First-principles data

1. Al4AsSb3 [I-42m, no. 121]: PBEsol direction-averaged hole mass m_h (harmonic mean) 0.183 mₑ, Voigt–Reuss–Hill shear modulus 30.86 GPa, Hill Young's modulus E_H 78.57 GPa, elastic modulus C11 86.24 GPa, elastic modulus C12 43.46 GPa
2. Ge11Si [Cm, no. 8]: GFN1-xTB (tight binding) mean atomic volume 24.2 Å^3/atom